DFT results

compound; symmetry; system; theory; remark; result
CH3Br; Cmc2_1, #36; -; DFT-LDA; doubtful; hole mass (harmonic mean over directions) 1.596 m_e
Ti6Ge2Si; P-62m; -; HSE; -; "density of states within about 0.2 eV of the Fermi level 0.384 states/eV per atom; shear modulus (Hill average) 87.70 GPa; Young's modulus (Hill average) 220.0 GPa; elastic constant C11 281.5 GPa; elastic constant C12 87.48 GPa; elastic constant C13 107.9 GPa"
Ag3PdLa4; Pmm2, #25; -0.75% biaxial strain in the (001) plane; HISS+SOC; -; volume 28.6 Å³/atom
Be3PbS3Se; Pmm2, #25; -; HSE; -; volume 18.8 Å³/atom
CuCoP; F-43m, #216; -; r2SCAN+rVV10; -; "density of states within about 0.2 eV of the Fermi level 0.776 states/eV per atom; mean Fermi velocity 4.661 10⁵ m/s"
PbPdTi; F-43m, #216; -; SCAN; -; volume 20.1 Å³/atom
N (nitrogen); P6_3/mmc, #194; -; HSE06+D3; -; electron effective mass 1.60 m_e
C6H18Cr2N12; R-3, #148; +1.6% uniaxial strain along [1-100]; r2SCAN+rVV10; doubtful; hole mass (harmonic mean over directions) 6.721 m_e
Re4W2Ti; I4mm, #107; -; PET-MAD-S 1.6 (machine-learned potential); -; volume 15.2 Å³/atom
Sr6N2BiAs; Fm-3m; on the lattice of Sr6N2BiSb; r²SCAN; -; electron effective mass 0.26 m_e
C4H12AgN2O6; C2/c; -; r2SCAN+D3(BJ); -; "density of states within about 0.4 eV of the Fermi level 0.108 states/eV per atom; shear modulus (Hill average) 11.99 GPa; Young's modulus (Hill average) 31.12 GPa; Poisson's ratio (Hill average) 0.298"
SnY3N; Pm-3m, #221; -; GGA-PBEsol; doubtful: two programs disagree under PBEsol; density of states within about 0.2 eV of the Fermi level 0.561 states/eV per atom
PtSe; R-3m; -; optB86b-vdW; -; volume 19.8 Å³/atom
C14H12N2O4; P-1, #2; at 3 GPa; PBEsol+D3(BJ); doubtful; electron effective mass 3.82 m_e
CoPt3Pd4; C2/m; -; HSEsol; -; "density of states within about 0.2 eV of the Fermi level 0.538 states/eV per atom; spin polarisation near the Fermi level -44.13 %; largest spin moment on one atom 2.483 μB"
ordered PbMg0.5Zn0.5S2; Pmmm, #47; on the lattice of Pb2MgZnSe4; r²SCAN; -; computed band gap 0.00 eV
ordered CoGe0.4Si0.6; P2/m, #10; -; MACE-MPA-0 (machine-learned potential); -; lowest optical phonon at the zone centre (negative if imaginary) 61.63 cm⁻¹
Ni2CrMn5Mo4; C2/m, #12; -; SevenNet-l3i5 (machine-learned potential); without LO-TO splitting; highest zone-center phonon 335 cm-1
InAl7As7P; Cm; at 8 GPa; GGA-PBEsol; -; volume 21.2 Å³/atom
CH3N3O2Se; P-1, #2; at 4 GPa; r2SCAN+D3(BJ); -; volume 10.0 Å³/atom
C10H8Cl2CuI2N2; P-1, #2; +1.5% uniaxial strain along [100], other dimensions held; HSE06+D3(BJ); doubtful; electron effective mass 2.84 m_e
SbN9; R-3, #148; at 0.5 GPa; rev-vdW-DF2; -; "onset of strong absorption (10 per μm) 3.304 eV; reflectance at 589 nm 19.49 %; refractive index at 589 nm 2.581; extinction coefficient at 589 nm 0.000; refractive index at 193 nm 0.983; extinction coefficient at 193 nm 2.009"
BiSnNa; P6_3mc, #186; -; PET-MAD-S 1.6 (machine-learned potential); -; lowest optical phonon at the zone centre (negative if imaginary) 28.29 cm⁻¹
Ba2Cu2Cd2Te5; P1; at 1.5 GPa; DD-RSH-CAM; -; computed band gap 1.68 eV